Computed values

## ferroelectric orthorhombic HfO$_{2}$, F-on-O substitution adjacent to a Ti-on-Hf substitution, charge +2, spin 1/2, on the O site with 3 Hf at a mean 2.10 Å, about C1 symmetry, nucleus: Hf with 7 O at 2.11 to 2.22 Å, 2.16 Å from the atom with the most spin
PBEsol on HSE06 geometries results
remark: hardly checked against measurements for such a metal; the electron may be partly the host's own; the isotropic part lacks core polarization
isotropic hyperfine coupling constant of ¹⁷⁷Hf: -12.6 MHz
¹⁷⁷Hf anisotropic hyperfine parameter b (A∥ = a + 2b): -0.38 MHz